First-principles data

| Formula | Symmetry | System | Theory | Volume [Å³ per atom] |
|---|---|---|---|---|
| Tc2Fe7 | P-3m1 | - | r2SCAN | 12.2 |
| Ti2Fe3Si | P6_3/mmc | - | r2SCAN | 12.9 |
| HfZr2Sb | I-4 | - | r2SCAN | 22.9 |
| Ba3Ta2O8 | R-3m | - | r2SCAN | 17.5 |
| Sc2S5O13 | P-1 | - | r²SCAN+rVV10 | 12.8 |
| SmNbSi | P4/nmm | - | r2SCAN | 21.7 |
| BaZn(CO3)2 | R-3 | - | r2SCAN | 12.4 |
| La4As2I3 | P-3m1 | - | r²SCAN+rVV10 | 34.4 |
| ScMnOs | Imma | - | r2SCAN | 16.3 |
| Ta3Pt | Pm-3n | - | r2SCAN | 17.2 |
| spinel Y2MgS4 | - | - | HSE06 | 24.6 |
| FeCr(PO4)2 | P2_1/m | - | r²SCAN+U | 11.1 |
| Ag2GaAlO4 | P-3m1 | - | r²SCAN+rVV10 | 11.4 |
| Ca5ZnO6 | C2/m | - | r²SCAN+rVV10 | 12.9 |
| AlHf27N27 | F-43m | spin-restricted | r2SCAN | 11.7 |
| MnPd12Cu6 | R-3 | - | r2SCAN | 13.9 |